Computed values

crystal	space group	functional	result
Ba₄AuZn₂	Cmcm	r²SCAN	Au local moment 0.03 μB
TlMgRu₂O₈	C2/m	r²SCAN	Ru local moment 0.59 μB
FeNb₄V₃Se₂₀	Pm	r2SCAN+rVV10	Fe local moment 3.28 μB
CrTaMoO6	C2/c	r2SCAN+U	Cr local moment 2.43 μB; Ta local moment 0.03 μB; Mo local moment 1.20 μB
Na₂LiMnF₆	P2₁/c	r2SCAN+U	Mn local moment 3.29 μB
YbHfRh₂	P4/mmm	r²SCAN	Yb local moment 0.34 μB
KLiPaCl6	P-31c	r2SCAN+rVV10	Pa local moment 0.93 μB
Am₃N₂	P3̄m1	r2SCAN+rVV10	N local moment -0.25 μB